Relaxed structures from a DFT study of interstitial B in MgZn3Se4 (P-43m)

They can include metastable forms and reference structures, such as a clean host or a free molecule. Learned potentials proposed many of the starting structures, and made any amorphous part.

A periodic cell (BMg6Se24Zn18, charge +2, net moment 1 μB), relaxed in HSE06 with forces of up to 0.22 eV/Å left:
49
Lattice="-5.7376 -5.7376 5.7376 -5.7376 5.7376 5.7376 -5.7376 0 -11.4751" pbc="T T T"
Mg -5.821 0.081 -11.373
Se -7.234 -1.444 -9.954
Se -7.481 1.311 -7.032
Zn -8.421 -2.732 -5.837
Mg -5.623 0.04 -5.794
Zn -8.794 2.91 -5.651
Se -7.059 -1.442 -4.318
Se -10.079 1.433 -4.21
Se -9.792 -4.167 -4.14
Zn -8.401 0.118 -3.042
Zn -12.524 -2.858 -2.86
B -10.436 -2.874 -2.871
Zn -2.855 -0.028 -2.86
Zn -11.503 2.889 -2.845
Se -9.759 -1.602 -1.601
Se -4.259 -1.471 -1.474
Se -12.93 1.426 -1.471
Se -7.171 1.484 -1.487
Se -9.967 4.266 -1.508
Mg -11.447 -0.066 -0.074
Mg -5.729 -0.01 -0.023
Zn -8.586 2.869 -0.012
Zn -8.376 -3.029 0.114
Se -12.921 -1.511 1.385
Se -9.985 1.407 1.371
Se -9.959 -4.271 1.458
Se -7.191 -1.433 1.48
Se -4.345 1.475 1.502
Se -7.21 4.268 1.462
Zn -11.456 -2.884 2.821
Zn -11.356 2.841 2.82
Zn -5.813 -2.878 2.9
Zn -3.049 -0.099 2.852
Zn -8.616 0.014 2.864
Zn -5.804 2.889 2.912
Zn -14.106 -0.129 2.991
Se -10.058 -1.451 4.203
Se -7.252 -4.266 4.309
Se -4.347 -1.527 4.344
Se -12.798 1.45 4.256
Se -7.241 1.465 4.292
Se -4.376 4.348 4.355
Zn -8.786 -2.922 5.65
Mg -5.773 0.016 5.741
Zn -8.609 2.888 5.745
Mg -11.423 -0.04 5.784
Se -7.529 -1.297 7.07
Se -10.073 1.548 7.206
Zn -8.794 0.121 8.67

A periodic cell (BMg6Se24Zn18, charge +1), relaxed in HSE06 with forces of up to 0.13 eV/Å left:
49
Lattice="-5.7376 -5.7376 5.7376 -5.7376 5.7376 5.7376 -5.7376 0 -11.4751" pbc="T T T"
Se -7.239 -1.419 -9.938
Se -10.101 -1.557 -7.075
Se -7.578 1.325 -7.058
Mg -5.668 0.096 -5.874
Zn -8.407 -2.78 -5.793
Zn -8.828 2.89 -5.653
Mg -11.497 -5.581 -5.54
Se -7.013 -1.419 -4.349
Se -10.098 1.411 -4.191
Se -9.679 -4.177 -4.121
Zn -8.401 0.083 -3.026
B -10.487 -2.86 -2.869
Zn -12.457 -2.83 -2.878
Zn -2.853 -0.022 -2.863
Zn -11.503 2.892 -2.838
Se -9.628 -1.605 -1.59
Se -4.261 -1.471 -1.48
Se -12.912 1.41 -1.47
Se -7.162 1.501 -1.511
Se -9.949 4.295 -1.529
Mg -11.365 -0.136 -0.157
Mg -5.758 -0.017 -0.034
Zn -8.587 2.882 -0.032
Zn -8.353 -3.005 0.079
Se -12.897 -1.526 1.332
Se -9.986 1.406 1.345
Se -9.94 -4.281 1.417
Se -7.188 -1.431 1.504
Se -4.383 1.456 1.504
Se -7.204 4.271 1.46
Zn -11.45 -2.893 2.764
Zn -11.364 2.84 2.802
Zn -5.831 -2.869 2.945
Zn -14.067 -0.11 2.933
Zn -3.096 -0.114 2.885
Zn -8.619 0.036 2.861
Zn -5.805 2.892 2.929
Se -10.074 -1.457 4.159
Se -7.258 -4.283 4.343
Se -12.747 1.422 4.267
Se -7.238 1.463 4.316
Se -4.42 4.368 4.39
Zn -8.829 -2.928 5.641
Mg -11.379 -0.05 5.798
Mg -5.842 -0.047 5.814
Zn -8.602 2.907 5.762
Se -7.678 -1.3 7.069
Se -10.089 1.582 7.235
Zn -8.823 0.127 8.695

A periodic cell (BMg6Se24Zn18, net moment 1 μB), relaxed in HSE06 with forces of up to 0.14 eV/Å left:
49
Lattice="-5.7376 -5.7376 5.7376 -5.7376 5.7376 5.7376 -5.7376 0 -11.4751" pbc="T T T"
Zn -8.554 0.084 -8.648
Se -7.117 1.527 -7.286
Mg -5.742 0.046 -5.75
Zn -8.567 2.808 -5.762
Zn -8.717 -2.608 -5.729
B -10.122 -3.447 -4.304
Se -9.994 1.465 -4.264
Se -7.182 -1.393 -4.23
Zn -11.444 -2.652 -2.963
Zn -5.75 -2.868 -2.871
Zn -11.487 2.82 -2.864
Zn -8.614 0.025 -2.812
Zn -2.823 -0.02 -2.834
Zn -5.638 2.749 -2.811
Se -7.231 -4.275 -1.459
Se -4.275 -1.476 -1.467
Se -10.038 -1.365 -1.378
Se -7.197 1.462 -1.412
Se -13.017 1.569 -1.416
Se -10.043 4.175 -1.366
Zn -8.659 -2.853 0.001
Mg -5.746 -0.041 0.005
Mg -11.585 0.056 0.043
Zn -8.617 2.807 0.088
Se -15.271 0.541 1.116
Se -4.258 1.451 1.401
Se -9.946 -4.33 1.481
Se -12.811 -1.642 1.495
Se -7.247 -1.465 1.466
Se -10.048 1.437 1.516
Se -7.196 4.25 1.477
Zn -5.731 2.797 2.814
Zn -5.758 -2.822 2.86
Zn -8.63 -0.015 2.893
Zn -14.113 -0.36 3.126
Se -4.318 -1.318 4.17
Se -4.258 4.164 4.2
Se -7.193 -4.227 4.305
Se -10.024 -1.468 4.294
Se -7.228 1.474 4.255
Mg -5.878 5.518 5.574
Mg -5.762 0.037 5.749
Zn -8.639 2.845 5.739
Zn -8.602 -2.808 5.774
Mg -11.489 0.008 5.756
Se -7.309 -1.314 7.218
Se -10.065 1.498 7.215
Se -7.239 4.224 7.22
Zn -8.672 0.092 8.673

A periodic cell (BMg6Se24Zn18, charge -1), relaxed in HSE06 with forces of up to 0.11 eV/Å left:
49
Lattice="-5.7376 -5.7376 5.7376 -5.7376 5.7376 5.7376 -5.7376 0 -11.4751" pbc="T T T"
Se -7.114 1.509 -7.252
Zn -8.929 -2.506 -5.821
Mg -5.766 0.032 -5.686
Zn -8.552 2.811 -5.738
B -10.053 -3.458 -4.421
Se -10.004 1.467 -4.259
Se -7.234 -1.392 -4.224
Zn -11.339 -2.829 -2.989
Zn -5.827 -2.868 -2.866
Zn -11.507 2.83 -2.872
Zn -8.656 -0.006 -2.785
Zn -2.788 -0.027 -2.799
Zn -14.363 0.085 -2.833
Zn -5.625 2.694 -2.765
Se -4.292 -1.473 -1.473
Se -13.065 1.635 -1.456
Se -7.279 -4.301 -1.439
Se -10.12 -1.354 -1.351
Se -7.221 1.433 -1.374
Se -10.093 4.115 -1.272
Zn -8.703 -2.834 -0.018
Mg -5.739 -0.044 0.03
Mg -11.746 0.068 0.057
Zn -8.642 2.76 0.145
Se -15.037 0.502 1.138
Se -4.236 1.506 1.342
Se -9.92 -4.348 1.509
Se -7.277 -1.461 1.456
Se -10.123 1.408 1.533
Se -7.192 4.235 1.488
Se -12.791 -1.707 1.565
Zn -2.756 0.151 2.738
Zn -5.751 -2.808 2.828
Zn -5.7 2.8 2.825
Zn -8.655 -0.005 2.887
Zn -14.224 -0.43 3.167
Se -4.348 -1.176 3.993
Se -7.228 1.476 4.25
Se -4.231 4.17 4.195
Se -7.125 -4.23 4.321
Se -10.021 -1.466 4.3
Mg -5.744 0.022 5.733
Zn -8.622 2.872 5.723
Mg -5.691 5.622 5.669
Zn -8.538 -2.761 5.753
Mg -11.503 0.012 5.756
Se -7.24 -1.34 7.234
Se -10.046 1.5 7.192
Se -7.189 4.269 7.161

A periodic cell (BMg6Se24Zn18, charge -3), relaxed in HSE06 with forces of up to 0.13 eV/Å left:
49
Lattice="-5.7376 -5.7376 5.7376 -5.7376 5.7376 5.7376 -5.7376 0 -11.4751" pbc="T T T"
Zn -7.215 0.769 -9.242
Se -10.038 4.249 -7.169
Se -7.308 1.514 -6.85
Zn -8.396 -2.45 -6.174
Mg -11.245 -0.519 -5.757
Mg -11.439 -5.733 -5.678
Mg -5.722 -0.017 -5.686
Zn -8.746 2.902 -5.545
Se -10.475 -3.252 -5.447
Se -12.977 -1.463 -4.156
Se -7.159 -1.491 -4.214
Se -10.053 1.281 -4.245
B -10.868 -4.462 -3.848
Zn -11.499 2.725 -2.91
Zn -5.809 2.899 -2.861
Zn -2.911 -0.059 -2.84
Zn -8.573 -0.021 -2.819
Zn -11.299 -3.014 -2.482
Se -7.377 -4.365 -1.499
Se -12.936 1.399 -1.452
Se -4.27 -1.583 -1.426
Se -7.136 1.409 -1.386
Se -10.095 4.121 -1.386
Se -9.956 -1.367 -1.271
Zn -8.623 2.796 0.041
Zn -8.526 -2.874 0.058
Mg -11.593 -0.038 0.14
Mg -5.58 -0.029 0.124
Se -10.015 -4.262 1.51
Se -7.126 -1.5 1.522
Se -10.038 1.421 1.535
Se -4.056 1.476 1.468
Se -7.205 4.171 1.521
Se -13.129 -1.385 1.648
Zn -15.092 0.127 2.653
Zn -8.546 -0.027 2.866
Zn -5.636 2.713 2.909
Zn -11.552 2.768 2.969
Zn -5.54 -2.842 3.098
Se -4.004 -1.065 3.75
Se -7.28 -4.303 4.219
Se -10.049 -1.421 4.248
Se -7.069 1.255 4.321
Zn -8.584 -2.78 5.719
Mg -11.602 -0.022 5.726
Zn -8.569 2.633 5.722
Se -7.166 4.026 7.073
Se -10.107 1.393 7.208
Zn -8.662 -0.02 8.601

A periodic cell (BMg6Se24Zn18, charge -2, net moment 1 μB), relaxed in HSE06 with forces of up to 0.17 eV/Å left:
49
Lattice="-5.7376 -5.7376 5.7376 -5.7376 5.7376 5.7376 -5.7376 0 -11.4751" pbc="T T T"
Se -7.281 1.496 -7.178
Zn -8.703 -2.797 -5.796
Mg -5.792 -0.018 -5.785
Zn -8.452 3.171 -5.676
Se -10.362 -3.921 -4.376
Se -7.3 -1.419 -4.301
Se -10.02 1.513 -4.325
Se -12.94 -1.315 -4.195
Zn -2.755 -0.087 -2.963
Zn -5.812 -2.868 -2.933
Zn -8.722 0.025 -2.88
Zn -11.493 2.848 -2.88
Zn -11.603 -2.688 -2.695
Zn -5.328 2.514 -2.614
Se -7.429 -4.13 -1.605
Se -4.266 -1.459 -1.566
Se -13.077 1.519 -1.528
Se -10.065 4.322 -1.541
Se -7.213 1.378 -1.449
Se -10.135 -1.307 -1.332
Zn -8.675 2.898 -0.1
Zn -8.659 -2.779 -0.033
Mg -17.125 -0.057 -0.011
Mg -5.72 -0.056 -0.022
Mg -11.841 -0.03 0.146
B -13.582 -1.096 1.292
Se -7.152 4.27 1.261
Se -9.906 -4.406 1.382
Se -4.226 1.436 1.406
Se -10.067 1.502 1.382
Se -7.233 -1.445 1.45
Zn -14.649 0.181 2.425
Se -12.026 -1.191 2.515
Zn -5.749 2.885 2.722
Zn -5.757 -2.925 2.758
Zn -8.684 0.012 2.821
Zn -2.851 0.003 2.846
Se -4.33 4.254 4.125
Se -7.128 -4.36 4.226
Se -4.356 -1.428 4.167
Se -7.217 1.511 4.175
Se -9.659 -1.576 4.447
Mg -11.64 -0.13 5.171
Mg -5.757 0.065 5.698
Zn -8.648 2.857 5.678
Zn -8.327 -2.952 5.877
Se -10.18 1.415 6.953
Se -7.224 4.258 7.147
Zn -8.795 0.108 8.509

A periodic cell (BMg6Se24Zn18, charge +3), relaxed in DD-RSH-CAM:
49
Lattice="-5.7376 -5.7376 5.7376 -5.7376 5.7376 5.7376 -5.7376 0 -11.4751" pbc="T T T"
Se -7.172 1.456 -7.231
Se -9.997 4.274 -7.172
Zn -8.591 2.824 -5.793
Mg -5.812 0.086 -5.664
Zn -8.725 -2.669 -5.625
Se -12.841 -1.477 -4.356
Se -10.045 -4.258 -4.314
Se -10.012 1.467 -4.321
Se -7.287 -1.317 -4.204
Zn -11.512 2.943 -3.195
Zn -11.471 -2.863 -2.852
Zn -2.86 0.037 -2.877
Zn -5.861 -2.662 -2.777
Zn -8.689 0.106 -2.786
Zn -5.67 2.824 -2.849
Se -10.012 -1.467 -1.464
Se -4.238 -1.44 -1.487
Se -7.144 1.445 -1.454
Se -7.169 -4.241 -1.445
Se -10.184 4.032 -1.274
Se -12.664 1.718 -1.229
B -11.095 2.54 -0.364
Zn -8.632 -2.864 -0.004
Mg -5.659 0.011 -0.002
Zn -8.247 2.928 0.049
Mg -11.516 -0.245 0.055
Se -10.219 1.718 1.199
Se -9.992 -4.274 1.44
Se -7.121 -1.504 1.374
Se -1.514 -1.373 1.351
Se -4.247 1.479 1.446
Se -13 -1.564 1.547
Se -7.082 4.39 1.507
Zn -14.056 0.317 2.575
Zn -5.683 2.862 2.844
Zn -5.707 -2.898 2.858
Zn -2.87 0.03 2.853
Zn -8.284 -0.339 3.093
Se -7.188 -4.255 4.234
Se -4.279 -1.435 4.224
Se -7.201 1.485 4.202
Se -10.018 -1.461 4.291
Mg -5.741 -5.697 5.661
Zn -8.572 -2.907 5.72
Mg -5.72 0.048 5.665
Mg -11.404 0.076 5.719
Zn -8.594 2.865 5.673
Se -9.931 1.492 7.2
Zn -8.831 -0.333 8.288

A periodic cell (BMg6Se24Zn18, charge +2, net moment 1 μB), relaxed in DD-RSH-CAM with forces of up to 0.12 eV/Å left:
49
Lattice="-5.7376 -5.7376 5.7376 -5.7376 5.7376 5.7376 -5.7376 0 -11.4751" pbc="T T T"
Mg -5.817 0.077 -11.373
Se -7.224 -1.435 -9.953
Se -7.472 1.294 -7.014
Zn -8.421 -2.738 -5.832
Mg -5.617 0.034 -5.789
Zn -8.797 2.894 -5.641
Se -7.047 -1.441 -4.322
Se -10.093 1.414 -4.206
Se -9.812 -4.166 -4.138
Zn -8.401 0.111 -3.039
Zn -12.566 -2.865 -2.86
B -10.427 -2.876 -2.872
Zn -2.853 -0.027 -2.854
Zn -11.504 2.885 -2.839
Se -9.78 -1.607 -1.603
Se -4.265 -1.465 -1.469
Se -12.932 1.415 -1.469
Se -7.161 1.473 -1.477
Se -9.97 4.274 -1.504
Mg -11.451 -0.069 -0.081
Mg -5.718 -0.003 -0.017
Zn -8.582 2.868 -0.015
Zn -8.377 -3.027 0.111
Se -12.914 -1.507 1.369
Se -9.992 1.396 1.357
Se -9.962 -4.276 1.452
Se -7.188 -1.415 1.466
Se -4.332 1.481 1.504
Se -7.206 4.28 1.453
Zn -11.46 -2.884 2.817
Zn -11.356 2.834 2.821
Zn -5.822 -2.869 2.895
Zn -3.051 -0.105 2.863
Zn -8.614 0.02 2.865
Zn -5.798 2.9 2.91
Zn -14.108 -0.129 2.981
Se -10.073 -1.438 4.2
Se -7.24 -4.269 4.321
Se -12.794 1.438 4.263
Se -7.227 1.469 4.295
Se -4.356 -1.535 4.354
Se -4.367 4.352 4.364
Zn -8.783 -2.907 5.64
Mg -5.772 0.012 5.736
Zn -8.603 2.897 5.747
Mg -11.419 -0.034 5.785
Se -7.518 -1.287 7.059
Se -10.081 1.557 7.2
Zn -8.797 0.124 8.659

A periodic cell (BMg6Se24Zn18, charge +1), relaxed in DD-RSH-CAM with forces of up to 0.31 eV/Å left:
49
Lattice="-5.7376 -5.7376 5.7376 -5.7376 5.7376 5.7376 -5.7376 0 -11.4751" pbc="T T T"
Se -7.227 -1.404 -9.944
Se -10.11 -1.557 -7.062
Se -7.569 1.305 -7.039
Mg -5.663 0.091 -5.871
Zn -8.403 -2.786 -5.792
Zn -8.83 2.886 -5.65
Mg -11.487 -5.574 -5.531
Se -7.003 -1.414 -4.355
Se -10.11 1.399 -4.193
Se -9.686 -4.173 -4.114
Zn -8.4 0.083 -3.026
B -10.508 -2.859 -2.87
Zn -12.492 -2.83 -2.877
Zn -2.852 -0.021 -2.861
Zn -11.506 2.891 -2.837
Se -9.633 -1.61 -1.596
Se -4.269 -1.464 -1.471
Se -12.899 1.394 -1.463
Se -7.156 1.496 -1.499
Se -9.955 4.304 -1.529
Mg -11.356 -0.146 -0.167
Mg -5.757 -0.015 -0.034
Zn -8.59 2.885 -0.031
Zn -8.352 -3.003 0.078
Se -12.886 -1.52 1.312
Se -9.996 1.392 1.33
Se -9.946 -4.287 1.409
Se -7.182 -1.419 1.498
Se -4.387 1.451 1.498
Se -7.195 4.28 1.453
Zn -11.452 -2.893 2.763
Zn -11.362 2.837 2.799
Zn -5.835 -2.868 2.946
Zn -14.062 -0.112 2.928
Zn -3.099 -0.118 2.888
Zn -8.62 0.041 2.862
Zn -5.802 2.895 2.932
Se -10.082 -1.448 4.164
Se -12.739 1.416 4.272
Se -7.228 1.458 4.324
Se -7.245 -4.295 4.359
Se -4.424 4.38 4.402
Zn -8.828 -2.927 5.638
Mg -11.379 -0.048 5.796
Mg -5.839 -0.044 5.81
Zn -8.598 2.91 5.764
Se -7.673 -1.281 7.05
Se -10.097 1.58 7.225
Zn -8.823 0.132 8.694

A periodic cell (BMg6Se24Zn18, net moment 1 μB), relaxed in DD-RSH-CAM with forces of up to 0.22 eV/Å left:
49
Lattice="-5.7376 -5.7376 5.7376 -5.7376 5.7376 5.7376 -5.7376 0 -11.4751" pbc="T T T"
Zn -8.554 0.084 -8.647
Se -7.109 1.516 -7.274
Zn -8.567 2.81 -5.762
Zn -8.704 -2.611 -5.735
Mg -5.74 0.044 -5.749
B -10.124 -3.446 -4.298
Se -10 1.457 -4.274
Se -7.173 -1.385 -4.238
Zn -5.751 -2.866 -2.87
Zn -11.456 -2.644 -2.948
Zn -11.484 2.823 -2.867
Zn -8.613 0.025 -2.813
Zn -2.822 -0.019 -2.832
Zn -14.411 0.093 -2.799
Zn -5.635 2.747 -2.812
Se -7.223 -4.279 -1.452
Se -4.282 -1.468 -1.461
Se -10.045 -1.354 -1.367
Se -7.191 1.457 -1.404
Se -13.004 1.561 -1.411
Se -10.051 4.184 -1.359
Zn -8.659 -2.853 0
Mg -5.748 -0.042 0.003
Mg -11.586 0.056 0.045
Zn -8.621 2.807 0.09
Se -15.277 0.543 1.105
Se -4.264 1.44 1.389
Se -9.95 -4.34 1.472
Se -12.803 -1.636 1.487
Se -7.239 -1.458 1.458
Se -10.058 1.428 1.51
Se -7.189 4.26 1.468
Zn -5.735 2.791 2.807
Zn -5.759 -2.823 2.861
Zn -8.63 -0.015 2.892
Zn -14.115 -0.357 3.122
Se -4.325 -1.314 4.178
Se -4.266 4.162 4.198
Se -7.18 -4.237 4.318
Se -10.034 -1.459 4.302
Se -7.222 1.468 4.263
Mg -5.871 5.512 5.576
Mg -5.762 0.038 5.747
Zn -8.642 2.843 5.74
Zn -8.602 -2.809 5.772
Mg -11.49 0.011 5.757
Se -7.305 -1.304 7.208
Se -10.074 1.489 7.21
Se -7.234 4.23 7.213

A periodic cell (BMg6Se24Zn18, charge -1), relaxed in DD-RSH-CAM with forces of up to 0.18 eV/Å left:
49
Lattice="-5.7376 -5.7376 5.7376 -5.7376 5.7376 5.7376 -5.7376 0 -11.4751" pbc="T T T"
Se -7.111 1.499 -7.232
Zn -8.913 -2.505 -5.83
Mg -5.764 0.03 -5.683
Zn -8.555 2.819 -5.735
B -10.056 -3.455 -4.423
Se -10.011 1.459 -4.27
Se -7.226 -1.386 -4.231
Zn -11.349 -2.828 -2.975
Zn -5.83 -2.868 -2.865
Zn -11.502 2.836 -2.876
Zn -8.659 -0.007 -2.786
Zn -2.785 -0.026 -2.795
Zn -14.363 0.087 -2.828
Zn -5.619 2.689 -2.764
Se -4.301 -1.467 -1.467
Se -13.052 1.632 -1.45
Se -7.273 -4.306 -1.432
Se -7.216 1.427 -1.367
Se -10.134 -1.34 -1.34
Se -10.102 4.124 -1.263
Zn -8.706 -2.832 -0.022
Mg -5.741 -0.046 0.029
Mg -11.751 0.07 0.06
Zn -8.645 2.759 0.147
Se -15.04 0.505 1.124
Se -4.242 1.497 1.329
Se -7.271 -1.457 1.448
Se -9.921 -4.359 1.5
Se -10.135 1.399 1.527
Se -7.186 4.244 1.479
Se -12.779 -1.703 1.56
Zn -2.753 0.154 2.738
Zn -5.753 -2.81 2.83
Zn -5.704 2.793 2.818
Zn -8.656 -0.005 2.885
Zn -14.222 -0.428 3.163
Se -4.358 -1.166 3.995
Se -4.239 4.169 4.19
Se -7.11 -4.242 4.336
Se -10.03 -1.456 4.309
Se -7.224 1.468 4.257
Mg -5.744 0.022 5.731
Zn -8.624 2.87 5.723
Mg -5.683 5.614 5.67
Zn -8.535 -2.761 5.751
Mg -11.503 0.015 5.756
Se -7.233 -1.332 7.229
Se -10.054 1.491 7.187
Se -7.184 4.274 7.153

A periodic cell (BMg6Se24Zn18, charge -2, net moment 1 μB), relaxed in DD-RSH-CAM with forces of up to 0.20 eV/Å left:
49
Lattice="-5.7376 -5.7376 5.7376 -5.7376 5.7376 5.7376 -5.7376 0 -11.4751" pbc="T T T"
Se -7.273 1.481 -7.172
Zn -8.702 -2.801 -5.795
Mg -5.793 -0.02 -5.784
Zn -8.45 3.165 -5.679
Se -10.376 -3.928 -4.384
Se -4.179 1.323 -4.364
Se -7.294 -1.412 -4.307
Se -10.023 1.508 -4.342
Se -12.931 -1.299 -4.197
Zn -2.754 -0.091 -2.968
Zn -5.812 -2.867 -2.933
Zn -8.723 0.028 -2.882
Zn -11.487 2.848 -2.882
Zn -11.604 -2.687 -2.689
Zn -5.322 2.517 -2.605
Se -7.425 -4.13 -1.592
Se -4.273 -1.452 -1.558
Se -13.066 1.511 -1.521
Se -10.07 4.335 -1.536
Se -7.205 1.37 -1.444
Se -10.142 -1.293 -1.323
Zn -8.671 2.902 -0.108
Zn -8.666 -2.773 -0.026
Mg -17.125 -0.059 -0.014
Mg -5.723 -0.06 -0.021
Mg -11.838 -0.03 0.151
Se -7.14 4.277 1.247
B -13.578 -1.091 1.292
Se -4.235 1.426 1.397
Se -10.072 1.505 1.367
Se -7.226 -1.436 1.45
Zn -14.647 0.189 2.443
Se -12.024 -1.181 2.516
Zn -5.751 2.882 2.72
Zn -5.756 -2.929 2.756
Zn -8.696 0.012 2.817
Zn -2.852 0 2.845
Se -4.336 4.256 4.132
Se -7.125 -4.37 4.23
Se -4.365 -1.424 4.174
Se -7.215 1.5 4.177
Se -9.656 -1.57 4.464
Mg -11.64 -0.133 5.162
Mg -5.759 0.067 5.694
Zn -8.648 2.854 5.679
Zn -8.317 -2.957 5.887
Se -10.195 1.403 6.936
Se -7.215 4.263 7.14
Zn -8.8 0.114 8.508

A periodic cell (BMg6Se24Zn18, charge -3), relaxed in DD-RSH-CAM:
49
Lattice="-5.7376 -5.7376 5.7376 -5.7376 5.7376 5.7376 -5.7376 0 -11.4751" pbc="T T T"
Zn -7.247 0.758 -9.241
Se -10.043 4.257 -7.166
Se -7.296 1.504 -6.842
Zn -8.378 -2.439 -6.183
Mg -11.24 -0.526 -5.753
Mg -11.435 -5.727 -5.688
Mg -5.715 -0.015 -5.68
Zn -8.751 2.901 -5.547
Se -10.467 -3.231 -5.448
Se -10.064 1.272 -4.25
Se -7.147 -1.482 -4.212
Se -12.978 -1.448 -4.148
B -10.881 -4.464 -3.881
Zn -11.5 2.734 -2.912
Zn -5.813 2.898 -2.858
Zn -2.921 -0.075 -2.847
Zn -8.574 -0.024 -2.816
Zn -11.309 -2.999 -2.5
Se -7.379 -4.38 -1.492
Se -4.282 -1.589 -1.421
Se -12.925 1.389 -1.443
Se -7.124 1.397 -1.374
Se -10.099 4.145 -1.391
Se -9.963 -1.362 -1.26
Zn -8.626 2.798 0.031
Zn -8.527 -2.877 0.064
Mg -11.589 -0.035 0.144
Mg -5.573 -0.036 0.129
Se -4.06 1.481 1.45
Se -10.024 -4.267 1.509
Se -7.104 -1.51 1.519
Se -10.034 1.414 1.532
Se -7.199 4.16 1.521
Se -13.123 -1.376 1.638
Zn -15.065 0.153 2.641
Zn -8.54 -0.038 2.866
Zn -5.633 2.704 2.916
Zn -11.556 2.756 2.967
Zn -5.535 -2.848 3.125
Se -3.995 -1.048 3.755
Se -7.286 -4.327 4.221
Se -10.061 -1.414 4.26
Se -7.066 1.246 4.335
Zn -8.568 -2.771 5.711
Mg -11.611 -0.031 5.731
Zn -8.577 2.631 5.723
Se -7.167 4.038 7.066
Se -10.13 1.393 7.201
Zn -8.671 -0.005 8.606

A periodic cell (BMg6Se24Zn18, charge +3), relaxed in HSE06:
49
Lattice="-5.7376 -5.7376 5.7376 -5.7376 5.7376 5.7376 -5.7376 0 -11.4751" pbc="T T T"
Se -9.975 4.232 -7.23
Se -7.239 1.424 -7.094
Se -10.212 -1.751 -6.928
Zn -8.248 -2.892 -5.733
Mg -5.69 -0.024 -5.682
Zn -8.624 2.894 -5.672
B -11.097 -2.571 -5.365
Se -12.665 -1.748 -4.489
Se -10.176 -4.053 -4.446
Se -9.986 1.468 -4.258
Se -7.147 -1.459 -4.206
Se -12.961 4.24 -4.226
Zn -2.941 -0.106 -2.952
Zn -8.588 0.003 -2.863
Zn -5.717 2.823 -2.856
Zn -11.404 2.885 -2.892
Zn -14.64 0.323 -2.568
Zn -11.459 -2.89 -2.523
Se -4.307 -1.467 -1.466
Se -12.817 1.41 -1.499
Se -7.204 1.448 -1.483
Se -7.189 -4.253 -1.443
Se -9.935 -1.452 -1.418
Se -10.019 4.243 -1.431
Mg -5.758 -0.015 -0.015
Zn -8.588 2.802 0.005
Zn -8.584 -2.884 0.058
Mg -11.405 -0.033 0.056
Se -4.309 1.498 1.448
Se -7.213 4.265 1.407
Se -10 -4.269 1.471
Se -12.907 -1.485 1.459
Se -7.202 -1.448 1.486
Se -9.992 1.457 1.474
Zn -2.579 0.335 2.562
Zn -5.925 -3.017 2.772
Zn -5.786 2.917 2.826
Zn -8.611 -0.001 2.87
Zn -11.426 2.825 2.879
Zn -14.014 -0.319 3.207
Se -7.274 -4.427 4.203
Se -7.237 1.53 4.233
Se -10.013 -1.453 4.252
Zn -8.723 -3.016 5.54
Mg -11.454 -0.007 5.749
Mg -5.766 0.212 5.701
Zn -8.625 2.921 5.693
Mg -5.812 5.609 5.664
Se -10.005 1.512 7.185

A periodic cell (BMg6Se24Zn18, charge +3), relaxed in DD-RSH-CAM:
49
Lattice="-5.7376 -5.7376 5.7376 -5.7376 5.7376 5.7376 -5.7376 0 -11.4751" pbc="T T T"
Se -9.983 4.232 -7.222
Se -7.238 1.405 -7.082
Se -10.21 -1.738 -6.92
Zn -8.242 -2.902 -5.737
Mg -5.686 -0.021 -5.676
Zn -8.623 2.89 -5.672
B -11.098 -2.568 -5.366
Se -10.185 -4.06 -4.455
Se -12.658 -1.736 -4.488
Se -9.992 1.457 -4.263
Se -7.141 -1.453 -4.215
Se -12.952 4.24 -4.231
Zn -2.939 -0.097 -2.949
Zn -8.587 0.001 -2.863
Zn -5.724 2.833 -2.857
Zn -11.403 2.881 -2.889
Zn -14.621 0.297 -2.589
Zn -11.464 -2.899 -2.518
Se -4.311 -1.452 -1.456
Se -12.805 1.39 -1.5
Se -7.202 1.446 -1.479
Se -7.18 -4.248 -1.436
Se -9.943 -1.447 -1.413
Se -10.029 4.261 -1.431
Mg -5.763 -0.01 -0.017
Zn -8.591 2.811 0.001
Zn -8.581 -2.876 0.06
Mg -11.4 -0.032 0.057
Se -12.907 -1.468 1.449
Se -4.32 1.484 1.449
Se -7.208 4.278 1.4
Se -10.007 -4.266 1.466
Se -7.189 -1.438 1.483
Se -9.997 1.456 1.467
Zn -2.6 0.311 2.582
Zn -5.912 -3.014 2.772
Zn -5.789 2.917 2.824
Zn -8.613 0 2.869
Zn -11.423 2.834 2.881
Zn -14.031 -0.292 3.189
Se -7.261 -4.424 4.218
Se -7.235 1.526 4.237
Se -10.021 -1.444 4.261
Zn -8.726 -3.012 5.551
Mg -11.458 -0.004 5.744
Mg -5.768 0.218 5.699
Zn -8.627 2.921 5.695
Mg -5.813 5.604 5.664
Se -10.007 1.496 7.174

A periodic cell (BMg6Se24Zn18, atomic moments summing to 0.6 μB), relaxed in r2SCAN:
49
Lattice="-5.7376 -5.7376 5.7376 -5.7376 5.7376 5.7376 -5.7376 0 -11.4751" pbc="T T T"
Zn -8.632 -0.059 -8.545
Se -10.057 -1.51 -7.143
Se -7.228 1.378 -7.145
Mg -5.722 -0.043 -5.709
Zn -8.531 2.893 -5.725
Mg -11.456 5.711 -5.716
Zn -8.606 -2.853 -5.641
Se -9.882 -4.414 -4.263
B -12.812 -2.308 -4.301
Se -7.205 -1.459 -4.223
Se -9.963 1.543 -4.236
Zn -11.497 -3.095 -2.965
Zn -2.867 -0.053 -2.944
Zn -11.473 2.911 -2.857
Zn -8.648 -0.035 -2.842
Zn -5.684 2.829 -2.847
Zn -14.573 0.348 -2.626
Se -10.068 -1.558 -1.535
Se -15.714 -1.468 -1.478
Se -4.272 -1.449 -1.495
Se -7.207 1.436 -1.482
Se -7.163 -4.294 -1.443
Se -12.911 1.557 -1.381
Se -9.977 4.255 -1.447
Zn -8.626 -2.886 -0.037
Mg -11.449 -0.047 -0.027
Mg -5.751 -0.017 -0.005
Zn -8.601 2.811 -0.003
Se -9.994 -4.297 1.449
Se -7.279 -1.432 1.448
Se -7.189 4.276 1.389
Se -12.866 -1.498 1.49
Se -1.484 -1.469 1.483
Se -10.028 1.445 1.471
Se -4.291 1.395 1.515
Zn -5.724 2.935 2.787
Zn -5.863 -2.776 2.883
Zn -14.248 -0.068 2.913
Zn -8.648 -0.02 2.913
Zn -11.477 2.852 2.878
Se -7.158 -4.396 4.177
Se -7.214 1.586 4.171
Se -9.945 -1.572 4.321
Mg -5.589 0.263 5.582
Mg -11.382 -0.008 5.734
Zn -8.613 2.913 5.717
Zn -8.493 -3.126 5.761
Se -7.638 -0.543 6.867
Se -10.127 1.65 7.225
